First-principles data

- CsAg2Cl2I (space group P21/m): GGA-PBE (remark: doubtful) reciprocal of the direction-averaged inverse hole effective mass 1.831 m_0
- monoclinic InScAl₂O₆ (space group P2₁/c, monoclinic), (0 1 0) facet, 7.7 Å thick film: r2SCAN meta-GGA (remark: doubtful: it includes the strain energy of another functional's geometry) surface formation energy 1.30 J/m2
- orthorhombic titanium monosilicide (space group Cmmm, orthorhombic), neutral missing Ti atom, +0.8% biaxial strain in the (010) plane, 32-atom supercell: GGA-PBEsol near-Fermi-level density of states (DOS, window half-width ≈ 0.4 eV) 0.643 states/eV per atom
- hexagonal LaY (space group P6₃/mmc, hexagonal), (10-10) facet, 9.6 Å thick film: GGA-PBE surface formation energy 0.88 J/m2
- L10 NiPt (space group P4/mmm), (110) surface, 9.6 Å film: GGA-PBE workfunction 5.26 eV
- orthorhombic TiPtSi₂ (space group Pmc2₁, orthorhombic): GGA-PBE average volume per atom 15.0 Å^3/atom
- Cu2Hf3Zr (space group Cm): SevenNet-l3i5 (machine-learned potential) (remark: doubtful: it relaxed to a cell whose proportions differ from the given one's by over 8%) average volume per atom 19.1 Å^3/atom
- TaNbCo6 (space group Fm-3m), Zr substituting for Ta, 1 in 4: GGA-PBEsol energy of substitution 0.36 eV
- hexagonal tungsten mononitride (space group P6₃mc, hexagonal), (10-10) facet, 5.0 Å thick film: PET-MAD-S 1.6 (machine-learned potential) surface formation energy 0.66 J/m2
- cubic CsKSnCl₆ (space group F-43m, cubic): MACE-MPA-0 (machine-learned potential) ΔEf -1.62 eV atom⁻¹
- defect chalcopyrite zinc aluminum selenide, neutral missing Al atom (site 1 of 2), 35-atom supercell, elemental reference states: GGA-PBEsol (remark: doubtful: it includes the strain energy of another functional's geometry) defect formation energy 5.08 eV
- hexagonal RbTiPBr₂ (space group P-6m2, hexagonal), (11-20) facet, 6.3 Å thick film: GGA-PBE electron affinity (EA) 3.02 eV
- cubic niobium monoxide (space group Pm-3m, cubic), neutral missing O atom, supercell size: 24 atoms, chemical potential limit: Nb-rich: GGA-PBEsol defect formation energy 1.79 eV
- orthorhombic Ta₅NbC₆ (space group Pmmm, orthorhombic): PW91 near-Fermi-level density of states (DOS, window half-width ≈ 0.4 eV) 0.314 states/eV per atom
- Al3V3C4O4 (space group Pm), neutral O vacancy (next to 3 V), 28-atom cell: GGA-PBE near-Fermi-level density of states (DOS, window half-width ≈ 0.4 eV) 0.358 states/eV per atom, electron spin polarization in an energy window around EF 54.49 %, net magnetic moment of the simulation cell (spin only) 4.908 μB, largest on-site spin moment 1.009 μB
- SnGeBi₄Se₄Te₄, neutral antisite Sn on the Bi sublattice (site 2 of 4) in a sheet, 28-atom supercell, elemental reference states: DFT-LDA (remark: doubtful: it includes the strain energy of another functional's geometry) defect formation energy -0.17 eV